PET-OMat-S (machine-learned potential) predicts that LiS$_{2}$Sc (I4$_{1}$/amd, No. 141) has a formation energy of -1.76 eV per atom. HSE06 predicts that Mg2NbAu3 (P4/mmm) has a density of states within about 0.4 eV of the Fermi level of 0.360 states/eV per atom.